Computed values

Calculations on SrCuCo2F8 [Cmmm] with r2SCAN+U yield a VB1–VB2 splitting in the spin channel of the VBM of 0.18 eV. Calculations on Pt₃CuAu₂ [No. 164] with DFT (r2SCAN) yield an ε′(633 nm) of -12 and an Im(ε) at 633 nm of 19.